| Crystal | Space group | System | Theory | Result |
|---|---|---|---|---|
| RuNb2 | I4/mmm | - | PBEsol+DMFT | largest lasting moment of a d shell in the paramagnet 0.134 μB; largest instantaneous moment of a d shell 1.728 μB; mass enhancement of the quasiparticles 1.154 |
| VTaGe | P4/nmm | - | PBEsol+DMFT | largest lasting moment of a d shell in the paramagnet 0.131 μB; largest instantaneous moment of a d shell 1.805 μB; mass enhancement of the quasiparticles 1.125 |
| Zr6Ni2ON | C2/m | - | PBEsol+DMFT | largest lasting moment of a d shell in the paramagnet 0.049 μB; largest instantaneous moment of a d shell 1.060 μB; mass enhancement of the quasiparticles 1.060 |
| In3NiCo2 | P4/mmm | - | PBEsol+DMFT | largest lasting moment of a d shell in the paramagnet 0.470 μB; largest instantaneous moment of a d shell 1.432 μB; mass enhancement of the quasiparticles 1.833 |
| Ga2Ni4AgCo | I4/mmm | - | PBEsol+DMFT | largest lasting moment of a d shell in the paramagnet 1.500 μB; largest instantaneous moment of a d shell 1.799 μB; mass enhancement of the quasiparticles 3.444 |
| Ni2Co2Fe3Mn | C222 | - | PBEsol+DMFT | largest lasting moment of a d shell in the paramagnet 1.999 μB; largest instantaneous moment of a d shell 2.743 μB; mass enhancement of the quasiparticles 3.015 |
| ScCo3B2 | P6/mmm | +1% uniaxial strain along [11-20] | PBEsol+DMFT | largest lasting moment of a d shell in the paramagnet 0.133 μB; largest instantaneous moment of a d shell 1.410 μB; mass enhancement of the quasiparticles 1.299 |
| Mg2CoZn2Cu | C2/m | - | PBEsol+DMFT | largest lasting moment of a d shell in the paramagnet 0.229 μB; largest instantaneous moment of a d shell 1.331 μB; mass enhancement of the quasiparticles 1.280 |
| YRhTe | F-43m | - | PBEsol+DMFT | largest lasting moment of a d shell in the paramagnet 0.000 μB; largest instantaneous moment of a d shell 1.093 μB |
| TiTa2Si6 | C222 | - | PBEsol+DMFT | largest lasting moment of a d shell in the paramagnet 0.052 μB; largest instantaneous moment of a d shell 1.627 μB |
| Ti3Ge | Pm-3n | - | PBEsol+DMFT | largest lasting moment of a d shell in the paramagnet 0.278 μB; largest instantaneous moment of a d shell 1.669 μB; mass enhancement of the quasiparticles 1.286 |
| NiHf3 | P4/mmm | - | PBEsol+DMFT | largest lasting moment of a d shell in the paramagnet 0.087 μB; largest instantaneous moment of a d shell 1.035 μB; mass enhancement of the quasiparticles 1.076 |